formula, symmetry, system, functional, remark, result
initially clean Al(110) after adsorption of 13.3 Br atoms per nm², -, in-plane supercell area: 0.90 nm2, rev-vdW-DF2//r2SCAN+rVV10, "a rebuilt layer, which a real surface needn't reach; r2SCAN+rVV10 missed its lab check on level shifts", "work function Φ 5.58 eV; modification-induced work function change, ΔΦ 1.33 eV"
zinc-blende BN, -, "boron-site cobalt (Co_B), q = -1, S = 3/2, without phonon–carrier scattering, n_def = 1×10²⁰ cm⁻³", r2SCAN + T-matrix and Boltzmann transport, this method missed its lab check on dopants that give free carriers; leaves out scattering by the defect's spin or reorientation, LTC at 300 K with the defect modelled solely by its mass difference ΔM 373 W m⁻¹ K⁻¹
amorphous In-Zn oxide (In:Zn = 1:1), -, "O atom (bonded to 4 In; 2.72 Å from the defect) at an O vacancy (charge +2; the missing O was bonded to 4 In; nearest metals In at 2.1 Å, In at 2.3 Å, In at 2.3 Å, In at 2.6 Å and Zn at 3.0 Å)", LAK on r2SCAN geometries, such values missed their lab check; a learned potential made the glass, ¹⁷O quadrupolar coupling constant C_Q 1.96 MHz
clean Rh(111), -, "surface Rh atom (bonded to 9 Rh, and to Si and Br of the adsorbate; 0.2 Å above the adsorbate-free surface's top heavy atom) beside reacted SiBr4 (split into BrSi (on Rh) and 3 × Br (on Rh)), θ = 1.01 nm⁻²", r2SCAN on r2SCAN+rVV10 geometries, other products may be lower, "atoms-in-molecules (AIM) charge on Rh in the ground state -0.17 e; Rh Bader charge (core-hole state, incl. hole charge) -0.23 e"
zinc-blende GaP, F-43m, "interstitial F, charge -1, no free-carrier scattering", HSE06 (partly with r2SCAN force constants) + T-matrix and Boltzmann transport, the same calculation in r2SCAN missed its lab check on dopants that give free carriers; the defect's scattering is probably a little low, defect density required to reduce the lattice thermal conductivity by 10% at 300 K 3.1e+18 cm^-3; defect density required to reduce the lattice thermal conductivity by 50% at 300 K 6.7e+19 cm^-3
a 2-atom Co cluster on monolayer WSe2, -, lowest flat-lying form, r2SCAN+rVV10, an atom lies within the surface; the flat form isn't level, minimum Co–Co distance within the cluster 2.39 angstrom; nearest-neighbor distance to a surface W atom 2.23 angstrom; cluster net charge from Bader analysis 0.28 e; total Hirshfeld spin moment of the cluster 2.0 μ_B; adhesion energy relative to the free cluster frozen in its supported geometry (positive = bound) 2.49 eV
an As dangling bond (backed by two Ga) near the interface of Al2O3 on As-terminated GaAs(001), -, "0.7 Å into the GaAs from interface 1, the upper As-terminated (001) face of GaAs against Al2O3", HISS, one site in one model; a metastable level in HSE06; the same calculation in HSE06 failed its lab check on Si and SiC, (+1/0) charge transition level above the VBM of GaAs 1.21 eV; (0/-1) charge transition level above the VBM of GaAs 0.85 eV
gas-phase ion-pair formation e⁻ + Y(iPr-fmd)2 → Y(iPr-fmd)⁺ + iPr-fmd⁻ + e⁻, -, "iPr-fmd: N,N'-diisopropylformamidinato", B2GP-PLYP-D3(BJ)//ωB97X-D3(BJ), not checked against measurements, thermochemical onset at 0 K 7.75 eV
α-Si₃N₄, -, "silicon-site indium (In_Si), Wyckoff position 6c, coordinated by 4 N at an average distance of 1.74 Å", DFT-HSE06, -, "distance between In and its nearest neighbor N in the +1 charge state 2.04 angstrom; In displacement from the ideal lattice site, charge state +1 1.61 angstrom; distance between In and its nearest neighbor N in the -1 charge state 1.99 angstrom; In displacement from the ideal lattice site, charge state -1 0.12 angstrom; distance between In and its nearest neighbor N in the -3 charge state 2.24 angstrom; In displacement from the ideal lattice site, charge state -3 2.00 angstrom"
amorphous HfO₂ surface with an OH density of 6.7 nm⁻², -, "reaction O-H* + HfCpCl3 → O-HfCl3* + CpH (HfCpCl3 = trichloro(cyclopentadienyl)hafnium) at a full inhibitor layer of (dimethylamino)trimethylsilane (bound by SiMe3(NMe2) + H* → SiC3H9* + C2H7N; 2.5 per nm²), less one molecule per cell,, 10 Pa gas pressure, 1.19 nm² cell", transition-state theory on ωB97M-V//r2SCAN+rVV10, not checked against measurements; one patch of a glass that a learned potential made; with estimated vibrations, "common logarithm of the net per-site reaction rate in s⁻¹ at 150 °C, competition from other reactions ignored -4.9; common logarithm of the net per-site reaction rate in s⁻¹ at 250 °C, competition from other reactions ignored -2.4; common logarithm of the net per-site reaction rate in s⁻¹ at 350 °C, competition from other reactions ignored -2.4"
isolated Na⁰–Pd⁰ atom pair, -, "lowest-lying state found, central collision (b = 0), energy in the centre-of-mass frame", scalar-relativistic PBE0, not checked against measurements, minimum approach distance at an energy of 1000 eV 0.4979 angstrom; minimum approach distance at an energy of 3000 eV 0.3292 angstrom
"aqueous reaction Si(NH₂)₃-NH₂ + HF + H₃O⁺ (Si–N cleavage, silicon nitride cluster model)", -, "with 3 extra water molecules treated explicitly, 1 mol L⁻¹ preassembled etchant, via an associative pathway", DLPNO-CCSD(T)/CBS//B3LYP-D4 plus ωB97M-V/SMD solvation, this method missed its lab check, "G(INT3, adduct) − G(separated reactants) at 25 °C -118.4 kJ/mol; relative Gibbs energy of intermediate 4 (adduct, 25 °C, separated reactants taken as zero) -111.5 kJ/mol; Gibbs free energy of TS4 (Si–F bond formation) relative to the separated reactants at 25 °C -88.1 kJ/mol; free-energy difference at 25 °C (fifth intermediate, an adduct, minus separated reactants) -166.3 kJ/mol; ΔG(INT6) vs. separated reactants (adduct, 25 °C) -168.0 kJ/mol; free-energy difference at 25 °C (fifth transition state, with Si–N cleavage, minus separated reactants) -139.7 kJ/mol"
α-quartz SiO2, P3221, "interstitial Si, net spin 1 μB at charge +3 and 0 μB at charge +2", DFT-r2SCAN, one charge is never the lowest (negative U); an unsure charge correction; such values missed their lab check, emission FWHM at 0 K for electron capture in charge state +3 0.66 eV
amorphous WO3 with 4.1 OH per nm² (a model of tungsten's native oxide), -, "reaction O-H* + Ru(acac)2(CO)2 → O-Ru(acac)(CO)2* + Hacac (Ru(acac)2(CO)2 = bis(acetylacetonato)dicarbonylruthenium), 1.46 nm² cell, gas at 10 Pa", transition-state theory on optB88-vdW//r2SCAN+rVV10, r2SCAN+rVV10 missed its lab check on sticking probabilities; a higher saddle may lie on the way; one patch of a glass that a learned potential made; the saddle covers only part of the step, "common logarithm of the net per-site reaction rate in s⁻¹ at 150 °C, competition from other reactions ignored 1.4; common logarithm of the net per-site reaction rate in s⁻¹ at 250 °C, competition from other reactions ignored 1.1; common logarithm of the net per-site reaction rate in s⁻¹ at 350 °C, competition from other reactions ignored 0.4; common logarithm of the net per-site reaction rate in s⁻¹ at 450 °C, competition from other reactions ignored -0.1"
Ca-Si co-doped wurtzite GaN with 4.17% Ca and 4.17% Si on the cation sites, -, "no applied stress, one SQS realization with cell contents Ga₄₄Ca₂Si₂N₄₈, uniformly poled (one domain)", DFT-HSE06, the same calculation in r2SCAN+rVV10 missed its lab check, "33 component of the piezoelectric strain tensor d 2.9 pm/V; 31 component of the piezoelectric strain tensor d -1.5 pm/V; 15 component of the piezoelectric strain tensor d -3.3 pm/V; thin-film piezoelectric coefficient d33,f along c, substrate-clamped 2.12 pm/V"
gas-phase dissociative ionization e⁻ + Mo(NtBu)F → Mo(NtBu) + F⁺ + 2 e⁻, -, -, B2GP-PLYP-D3(BJ)//ωB97X-D3(BJ), not checked against measurements; a ground state's spin is unsure; spin-contaminated, thermochemical onset at 0 K 23.60 eV
ordered Ge₀.₂₅Si₀.₇₅, P-4m2, "silicon-site gadolinium (Gd_Si), ordered alloy, Wyckoff position 2g with 2 Si and 2 Ge neighbors at an average distance of 2.38 Å", DFT-HSE06, "a charge may not be stable; unreliable, as a larger cell changes the relaxation energy greatly; this method missed its lab check on levels", relaxation energy for electron capture in charge state 0 0.39 eV; mean energy of the phonons coupled to electron capture by a center of charge 0 13 meV
α-Al₂O₃, R-3c, "pair made of oxygen-site fluorine and hydrogen at an interstitial site (F_O–Hᵢ), lowest-energy configuration for each charge state", DFT-r2SCAN, not checked against measurements, "P_min (q = 0), lowest principal value of the elastic dipole tensor Pij (P > 0 for expansion) 4.2 eV; median of the three elastic dipole tensor eigenvalues for the defect with charge 0 (positive when the crystal tends to expand) 7.5 eV; largest principal value of the elastic dipole tensor in charge state 0 (positive for lattice expansion) 14.9 eV"
otherwise H-passivated (110) surface of Si, -, "loss peak (mostly the Si-H stretch of SiH bonded to three Si; the lower in wavenumber of 2 such) in the infrared difference spectrum (after less before, reacting groups only, field normal to the surface, 20 cm-1 line width) of the step SiHCl3(g) → SiHCl2* + Cl* (at two bonded surface atoms (bare Si and bare Si)), slab model with a cell area of 1.3 nm²", r2SCAN+rVV10, "not checked against measurements; this method's intensities are noisy on Si and Ge, and weak ones by twofold or more; the product may have lower forms", IIR lost per cell (one line of equal height) 10 km/mol
a free-standing (001) film of 3 cation layers cut from polar orthorhombic (Pca21) ZrO2, -, "polar axis c, 1×2 cell, with 1 × (O²⁻ added on the positive face and O²⁻ taken off on the negative face) per 53 Å² cell", one-shot HSE06 on r2SCAN+rVV10 orbitals and geometries, not checked against measurements, E(parent bulk) − E(monoclinic P21/c bulk) 62.4 meV per cation
gas-phase dissociation Mo(allyl)(CO) → Mo(CO) + allyl, -, -, r2SCAN-D4//ωB97X-D3(BJ), not checked against measurements; a ground state's spin is unsure, BDE at 0 K 2.79 eV
amorphous SiO₂ with one OH group per six Si atoms (Si₃₆O₇₅H₆ model), -, one CH4 molecule, transition-state theory on r2SCAN on r2SCAN+rVV10 geometries, "not checked against measurements; the glass is a bond-switching model; uncertain by an order of magnitude or more; a real film may be far more permeable; in some cells counted from a lower form of the glass, or a lower path may be missing", "log10 P (P in mol m⁻¹ s⁻¹ Pa⁻¹, dilute gas, 25 °C, median of 5 cells) -35.5; log10 P (P in mol m⁻¹ s⁻¹ Pa⁻¹, dilute gas, 200 °C, median of 5 cells) -27.8; log10 P (P in mol m⁻¹ s⁻¹ Pa⁻¹, dilute gas, 400 °C, median of 5 cells) -23.8"
"Ru-substituted tetragonal MoSi₂(112) (Si-terminated, one Si → Ru, site depth 0.5 Å)", -, -, RPBE on rescaled rev-vdW-DF2 geometries, "the same calculation in rev-vdW-DF2 missed its lab check on pure metals; metastable, as a structure with a displaced host atom lies lower", "substitutional formation energy E_form (Ru supplied by solid ruthenium, Si removed to solid silicon) 0.77 eV; E_seg (vs. equivalent site 4.4 Å deep, negative when this site is preferred) -1.65 eV"
amorphous InGaZnO4, -, "O atom (bonded to 2 In, 1 Ga and 1 Zn; 3.84 Å from the defect) at interstitial H (charge +1; as a hydroxyl; nearest metals Ga at 2.4 Å, Zn at 2.5 Å, In at 2.7 Å, Ga at 2.8 Å and In at 3.1 Å)", DFT-r2SCAN, such values missed their lab check; a learned potential made the glass, ¹⁷O quadrupolar coupling constant C_Q -3.36 MHz; ηQ 0.34
the gas-phase dissociative ionization e⁻ + Ir(C5Me5)(C2H4) → Ir(C5Me5) + C2H4⁺ + 2 e⁻, -, -, r2SCAN-D4//ωB97X-D3(BJ), not checked against measurements; a ground state's spin is unsure, thermochemical onset at 0 K 13.16 eV
clean Ru(0001), -, "surface Ru atom (bonded to H and 9 Ru, and to P of the adsorbate; 0.1 Å above the adsorbate-free surface's top heavy atom; one of 3 alike) beside reacted PH3 (split into P (on Ru) and 3 × H (on Ru)), θ = 0.99 nm⁻²", PBEsol ΔSCF on r2SCAN+rVV10 geometries, "its lab check passed, but had no case like this; other products may be lower", "Ru 3d5/2 binding energy (referenced to the Fermi level, calibrated to one measured line) 279.74 eV; Ru 3d5/2 relative binding energy (substrate line set to zero) -0.25 eV"
HfSiO₄, I4₁/amd, molybdenum at an interstitial site (Moᵢ), r2SCAN with HSE06 band edges, a lower state may be missing; such peaks were too low in GaN, "Eem (radiative h⁺ capture, initial charge +1) 3.13 eV"
gas-phase silylation reaction MoO₂I₂ + Si₂H₆ → MoO₂(SiH₃)I + SiH₃I, -, -, CCSD(T)//ωB97X-D3(BJ), "not checked against measurements; DFT didn't confirm the whole path; part of the path wasn't followed, so the barrier may be higher; its basis overbinds saddles with such heavy atoms, so the barrier is probably too low", enthalpy of the singlet transition state relative to the separated reactants at 298 K 122.9 kJ/mol
Ti(HCl)(NH)Cl adsorbed on N/Ti-terminated TiN(100), -, -, rev-vdW-DF2, -, net adsorbate charge (Bader partitioning of the electron density) -0.25 e; adsorption-induced work function shift Δφ for a surface area of 1.07 nm² per adsorbate 0.29 eV; top harmonic vibrational frequency of the adsorbed species 3433 1/cm
GaN(0001) with a mixed termination of 75% Ga–OH and 25% Ga–H₂O, -, "etch step *Ga + *OH + HCl(g) → *Ga-Cl + H2O(g) (HCl turning OH into H2O), in-plane supercell area: 1.05 nm2", r2SCAN+rVV10, "other bonds change too; the polar slab has an unscreened field; the saddle covers only a later part of the step; the saddle may be that of another motion; the surface is metastable, as it has a lower form", Bader charge of the reacting O atom at the transition state -1.28 e; Bader charge of the reacting Cl atom at the transition state -0.74 e; Bader charge of the reacting H atom at the transition state 0.63 e
OSG network (SiCOH) of composition Si₃₀C₁₀O₅₅H₃₀ with a third as many CH3 groups as silicon atoms, -, "one Cl2 molecule, single-cell bottleneck, center-to-nearest-atom distance 1.67 Å in the pristine glass, closest approach 2.56 Å between Cl and H, evaluated at the transition state", r2SCAN+rVV10, "the glass is a bond-switching model; the top is approximate, as no saddle converged", molecular Bader charge -0.01 e; bond distance within the molecule 1.983 angstrom; largest single-atom displacement of the glass network 0.99 angstrom; strain energy stored in the glass 0.16 eV
a 3-layer stack of MoSi2N4 in AbBcBbA BaAcAaB AbBcBbA stacking, -, "sites lettered from the bottom, anions in capitals", r2SCAN+rVV10, not checked against measurements, "V_2 − V_1 (mean electrostatic potential at each layer's atoms, layers numbered from the bottom) 6.3 mV; interlayer electron transfer from layer 1 up to layer 2 0.00 ×10¹² cm⁻²; V_3 − V_2 (mean electrostatic potential at each layer's atoms, layers numbered from the bottom) -6.3 mV; interlayer electron transfer from layer 2 up to layer 3 0.00 ×10¹² cm⁻²"